Calculated properties

According to r²SCAN, BaSn$_2$O$_5$ (Pbam) has a magnetic moment of 0.00 μ_B/atom.

According to r²SCAN+rVV10, BaCdAsH (P4/nmm) has a bulk modulus B of 41 GPa.

At the HSEsol, of the electrons alone, at long wavelengths level, MgCdO$_2$ (R$\bar{3}$m) shows a birefringence of 0.024 and a refraction index of 1.990.

At the Boltzmann equation in r²SCAN level, MgAl$_2$O$_4$ spinel shows a coherence fraction κ$_C$/(κ$_P$ + κ$_C$) at 300 K from r2SCAN BTE calculations of 3.00 %, a ratio of maximum to minimum directional lattice thermal conductivity at 300 K from the Boltzmann transport equation with the r2SCAN functional of 1.00, a 300 K lattice thermal conductivity (LTC) in the lowest-κ direction from r2SCAN Boltzmann transport calculations of 35.73 W/mK, a mean relative phonon linewidth at 300 K (BTE, r2SCAN) of 0.80 %, a direction-averaged lattice contribution to the thermal conductivity at 300 K from Boltzmann transport theory at the r2SCAN level of 35.73 W/mK and a r2SCAN orientationally averaged lattice thermal conductivity κ$_{lat}$ for 20 nm grains at 300 K of 10.5 W/mK. Measurements on it find a thermal conductivity of 15.1 W/(m K) (spinel, ceramic).

According to r²SCAN, TiNbC2 (R-3m) has an electrical resistivity of a square nanowire 8 nm wide at 300 K (r2SCAN, with any SOC correction) of 32.7 μΩ·cm, a Drude relaxation time at 300 K (r2SCAN, with any spin-orbit correction) of 7.4 fs, a phonon-limited resistivity at 77 K from the Ziman formula (r2SCAN, including any spin-orbit correction) of 1.41 μΩ·cm, a bare plasma frequency from the r2SCAN functional, after any correction for spin-orbit effects of 5.92 eV, a (1/ρ)(dρ/dT) of the phonon-limited resistivity at 300 K in r2SCAN with any SOC correction of 0.465 % per K and a ratio of the largest to the smallest principal resistivity of 1.06.

At the r²SCAN level, Gd$_3$Pt (Pnma) shows a magnetic moment of 5.94 μ_B/atom.

According to r²SCAN, KCuHfS3 (Cmcm) has a volume per atom of 21.3 Å³/atom.

At the r²SCAN level, Ba$_2$YCu$_2$CoO$_7$ (110) (Ima2) shows an E$_{surf}$ of 1.06 J m⁻².

At the MPB, on r²SCAN+rVV10 with the gap of HSE06 level, Mg$_3$In$_2$Se$_6$ (R3) shows a minimum center-to-center spacing of two waveguides at a wavelength of 1550 nm of 1819 nm.

According to r²SCAN+rVV10, Sr$_2$NbO$_4$ (I4/mmm) has a bulk modulus B of 145 GPa.

At the PBEsol level, the (20-21) surface of Ni3InGa2 (P6/mmm) (no spin) shows a work function of 4.52 eV.

According to HSE06, AgCu$_2$NbSe$_4$ (P$\bar{4}$2m) has a calculated lowest direct bandgap of 2.68 eV.

According to r²SCAN+rVV10, Pb$_2$Bi$_2$Te$_5$ (P$\bar{3}$m1) has a current spin polarisation (positive for majority spin) of 0.00 %, an rms Fermi velocity of 4.30 10⁵ m/s, a smallest unscreened plasma frequency for any polarisation direction of 0.52 eV, a resistivity–MFP product of 262.9 10⁻¹⁶ Ω m², a product of bulk resistivity and mean free path along the most favourable axis of 198.1 10⁻¹⁶ Ω m² and a product of bulk resistivity and mean free path along the least favourable axis of 759.8 10⁻¹⁶ Ω m².

According to r²SCAN, Ag$_2$TiTe$_3$ (C2/m) has a largest eigenvalue of κ$_{lat}$ (r2SCAN, phonon BTE, T = 300 K) of 0.94 W/mK.

At the r²SCAN+rVV10 level, PaSc (0001) (P$\bar{6}$m2) shows an E$_{surf}$ of 1.57 J m⁻².

At the r²SCAN level, CaTi$_2$N$_3$ (P$\bar{3}$m1) shows a r2SCAN electron-phonon resistivity at 300 K in the lowest-resistivity direction of 56.38 μΩ·cm, a ρ$_{max}$/ρ$_{min}$ over crystal directions in r2SCAN of 2.20, a Ziman resistivity ρ$_e$-ph at T = 77 K (r²SCAN) of 6.47 μΩ·cm, a temperature coefficient of resistivity (TCR) due to electron-phonon scattering at 300 K, calculated with r2SCAN of 0.421 % per K, a Drude mean free time of electrons at 300 K from the r2SCAN functional of 4.7 fs and a ħω_p (r²SCAN) of 3.89 eV.